DFT results

Within r2SCAN+U, FeTi3(PO4)6 in No. 146 is found to have an average volume per atom of 13.6 Å³ per atom.
Within hybrid DFT (HSE06), C2H2ClN3 in No. 29 is found to have a computed energy band gap of 6.00 eV.
Within DFT (r2SCAN), Nb12PtZn3 in No. 47 is found to have an average Bader volume of Nb of 16.9 Å^3, an average Bader volume of Pt of 22.9 Å^3 and an average Bader volume of Zn of 16.2 Å^3.
RhPdZnAl in No. 99 was studied in DFT (r2SCAN), where its unsigned quadrupole coupling constant (QCC) of Al equals 1.09 MHz and its highest Al NQR frequency equals 0.327 MHz.
Within DFT (r2SCAN), MnNp2N3 in No. 71 is found to have a 3d-projected local density of states at the Fermi level per eV per manganese atom of 0.19, a 6d-projected local density of states at the Fermi level per eV per neptunium atom of 0.11, a 5f-projected local density of states at the Fermi level per eV per neptunium atom of 0.62 and a 2p-projected local density of states at the Fermi level per eV per nitrogen atom of 0.028.
Pd4P in No. 6 was studied in DFT (r2SCAN), where its mean Bader effective charge Q_B of Pd equals -0.04 e and its mean Bader effective charge Q_B of P equals 0.18 e.
YMoGe3 in No. 194 was studied in DFT (r2SCAN), where its bulk modulus equals 123 GPa.
BaPd2GeAs in I4/mmm was studied in DFT (r2SCAN), where its barium 5p occupation number per atom equals 6.0, its barium 5p band centre (filled states only, Fermi level at zero) equals -13.18 eV, its palladium 4d occupation number per atom equals 9.3, its palladium 4d band centre (filled states only, Fermi level at zero) equals -3.08 eV, its germanium 4s occupation number per atom equals 1.6 and its germanium 4s band centre (filled states only, Fermi level at zero) equals -8.35 eV.